First-principles data

DFT (r2SCAN) gives Ta3Fe2 (space group P4/mmm) an imaginary part of the interband dielectric function at 3 eV of 19 and an imaginary part of the interband dielectric function at 5 eV of 14.
DFT (r2SCAN) gives FeRh5Zn4 (space group No. 123) an imaginary part of the interband dielectric function at 3 eV of 14 and an imaginary part of the interband dielectric function at 5 eV of 5.0.
DFT (r2SCAN) predicts that In5Ni2Zr (space group No. 139) has an imaginary part of the interband dielectric function at 3 eV of 21 and an imaginary part of the interband dielectric function at 5 eV of 11.
DFT (r2SCAN) predicts that Er2Ni12P7 (space group P-6) has an imaginary part of the interband dielectric function at 3 eV of 11 and an imaginary part of the interband dielectric function at 5 eV of 7.1.
r2SCAN+rVV10 gives InSb2Zn (space group No. 122) an imaginary part of the interband dielectric function at 0.5 eV of 6.5, an imaginary part of the interband dielectric function at 0.75 eV of 6.0, an imaginary part of the interband dielectric function at 1 eV of 9.2, an imaginary part of the interband dielectric function at 1.25 eV of 8.6, an imaginary part of the interband dielectric function at 1.5 eV of 5.2 and an imaginary part of the interband dielectric function at 2 eV of 2.2.
DFT (r2SCAN) predicts that AlPt4Si (space group No. 123) has an imaginary part of the interband dielectric function at 0.5 eV of 24, an imaginary part of the interband dielectric function at 0.75 eV of 26, an imaginary part of the interband dielectric function at 1 eV of 35, an imaginary part of the interband dielectric function at 1.25 eV of 33, an imaginary part of the interband dielectric function at 1.5 eV of 30 and an imaginary part of the interband dielectric function at 2 eV of 24.
DFT (r2SCAN) gives PtSmSn (space group No. 62) an imaginary part of the interband dielectric function at 0.5 eV of 39, an imaginary part of the interband dielectric function at 0.75 eV of 26, an imaginary part of the interband dielectric function at 1 eV of 23, an imaginary part of the interband dielectric function at 1.25 eV of 23, an imaginary part of the interband dielectric function at 1.5 eV of 17 and an imaginary part of the interband dielectric function at 2 eV of 12.
DFT (r2SCAN) gives Au8LaZn4 (space group No. 139) an imaginary part of the interband dielectric function at 0.5 eV of 75, an imaginary part of the interband dielectric function at 0.75 eV of 74, an imaginary part of the interband dielectric function at 1 eV of 57, an imaginary part of the interband dielectric function at 1.25 eV of 43, an imaginary part of the interband dielectric function at 1.5 eV of 28 and an imaginary part of the interband dielectric function at 2 eV of 13.
DFT (r2SCAN) predicts that P2SY3 (space group No. 71) has an imaginary part of the interband dielectric function at 0.5 eV of 3.1, an imaginary part of the interband dielectric function at 0.75 eV of 0.98, an imaginary part of the interband dielectric function at 1 eV of 0.45, an imaginary part of the interband dielectric function at 1.25 eV of 0.25, an imaginary part of the interband dielectric function at 1.5 eV of 0.17 and an imaginary part of the interband dielectric function at 2 eV of 2.1.
DFT (r2SCAN) predicts that Ge6Pd4Y5 (space group No. 71) has an imaginary part of the interband dielectric function at 3 eV of 13 and an imaginary part of the interband dielectric function at 5 eV of 8.9.
DFT (r2SCAN) predicts that Hf2ZrC3 (space group Pnma) has an imaginary part of the interband dielectric function at 0.5 eV of 28, an imaginary part of the interband dielectric function at 0.75 eV of 30, an imaginary part of the interband dielectric function at 1 eV of 25, an imaginary part of the interband dielectric function at 1.25 eV of 20, an imaginary part of the interband dielectric function at 1.5 eV of 17 and an imaginary part of the interband dielectric function at 2 eV of 14.
DFT (r2SCAN) gives BiZr5 (space group No. 189) an imaginary part of the interband dielectric function at 3 eV of 17 and an imaginary part of the interband dielectric function at 5 eV of 8.4.
DFT (r2SCAN) gives Ag4In2Y3 (space group No. 12) an imaginary part of the interband dielectric function at 0.5 eV of 77, an imaginary part of the interband dielectric function at 0.75 eV of 56, an imaginary part of the interband dielectric function at 1 eV of 35, an imaginary part of the interband dielectric function at 1.25 eV of 24, an imaginary part of the interband dielectric function at 1.5 eV of 18 and an imaginary part of the interband dielectric function at 2 eV of 10.
DFT (r2SCAN) predicts that Ga2Mg6Zn (space group No. 12) has an imaginary part of the interband dielectric function at 0.5 eV of 128, an imaginary part of the interband dielectric function at 0.75 eV of 83, an imaginary part of the interband dielectric function at 1 eV of 59, an imaginary part of the interband dielectric function at 1.25 eV of 49, an imaginary part of the interband dielectric function at 1.5 eV of 38 and an imaginary part of the interband dielectric function at 2 eV of 19.
r2SCAN+rVV10 gives Ba2SrYS4 (space group P2/m) an imaginary part of the interband dielectric function at 0.5 eV of 0.08, an imaginary part of the interband dielectric function at 0.75 eV of 1.2, an imaginary part of the interband dielectric function at 1 eV of 0.76, an imaginary part of the interband dielectric function at 1.25 eV of 0.36, an imaginary part of the interband dielectric function at 1.5 eV of 0.23 and an imaginary part of the interband dielectric function at 2 eV of 0.17.
DFT (r2SCAN) gives IrLaNi2 (space group No. 160) an imaginary part of the interband dielectric function at 3 eV of 16 and an imaginary part of the interband dielectric function at 5 eV of 7.7.